According to r2SCAN, CaScCF (P4/mmm, no. 123) has a magnetic moment of 0.00 μB per atom.
At the r2SCAN level, TiInC (P2_1/m, no. 11) shows a magnetic moment of 0.00 μB per atom.
At the r2SCAN+rVV10 level, Cs8Ga7TcO16(OH)4 (P1) shows a magnetic moment of 0.00 μB per atom.
At the r2SCAN+U level, Ni6FeO7 (P63/mmc) shows a magnetic moment of 0.00 μB per atom.
At the r2SCAN+U level, MnFeSc2O6 (R3m, no. 160) shows a magnetic moment of 0.00 μB per atom.
At the r2SCAN+U level, NiCoRuO4 (Imma) shows a magnetic moment of 0.43 μB per atom.
According to r2SCAN, AlHf3N5 (P6_3/mmc, no. 194) has a magnetic moment of 0.00 μB per atom.
According to r2SCAN, CuFe5N4 (P1, no. 1) has a magnetic moment of 0.00 μB per atom.
At the HSE06 level, CaBeMn3O8 (R-3m) shows a magnetic moment of 0.00 μB per atom.
According to r2SCAN, CdTiN2 (Pna2_1, no. 33) has a magnetic moment of 0.00 μB per atom.
According to r2SCAN+U, DyNiPtO4 (P2) (remark: 4f moments left out) has a magnetic moment of 0.43 μB per atom.
According to r2SCAN, Zr4TaB2 (I4/mcm, no. 140) has a magnetic moment of 0.00 μB per atom.
According to r2SCAN+U, Zn2Ti2O5 (P2/m, no. 10) (remark: the magnetic order is undecided) has a magnetic moment of 0.14 μB per atom.
At the r2SCAN level, Ti4GaB7 (Cmcm, no. 63) shows a magnetic moment of 0.00 μB per atom.
According to r2SCAN+rVV10, Pd2SnBi2 (C2/m, no. 12) has a magnetic moment of 0.00 μB per atom.
According to r2SCAN, Co2NiZnGa2 (P-3m1, no. 164) has a magnetic moment of 0.00 μB per atom.
According to r2SCAN+rVV10, Mg5In2S8 (P-3m1, no. 164) has a magnetic moment of 0.00 μB per atom.
At the r2SCAN level, Al4Si3 (R3) shows a magnetic moment of 0.00 μB per atom.
According to r2SCAN+rVV10, OsSb2O7 (P2_1/c, no. 14) has a magnetic moment of 0.00 μB per atom.
At the r2SCAN level, Cs3Mn3InAsF9 (I-42m) shows a magnetic moment of 0.00 μB per atom.
At the r2SCAN level, WC-type chromium monocarbide (P-6m2, no. 187) shows a magnetic moment of 0.00 μB per atom.
According to r2SCAN, FeAl2Ge (P21/m) has a magnetic moment of 0.00 μB per atom.
At the r2SCAN+U level, Cu2GeO4 (P4/nmm, no. 129) shows a magnetic moment of 0.00 μB per atom.
At the r2SCAN level, SrCaMoO5 (C2, no. 5) shows a magnetic moment of 0.00 μB per atom.
At the r2SCAN level, Ta3O4N (P321) shows a magnetic moment of 0.00 μB per atom.
According to r2SCAN, FeCo8Ir3B4 (Pm, no. 6) has a magnetic moment of 1.00 μB per atom.
At the r2SCAN level, CdBe2O3 (R-3c, no. 167) shows a magnetic moment of 0.00 μB per atom.
At the r2SCAN level, CaAgTe2 (C2/m, no. 12) shows a magnetic moment of 0.00 μB per atom.
At the r2SCAN level, Mg4Sc5Ti3S16 (R-3m, no. 166) (remark: the magnetic order is undecided) shows a magnetic moment of 0.11 μB per atom.
At the r2SCAN level, Cu2SiO4 (I4_1/a, no. 88) shows a magnetic moment of 0.00 μB per atom.
According to r2SCAN, Sc2GaN3 (Pnma, no. 62) has a magnetic moment of 0.00 μB per atom.
At the r2SCAN+rVV10 level, CuNiFeKrS4 (P2_1/c, no. 14) shows a magnetic moment of 0.00 μB per atom.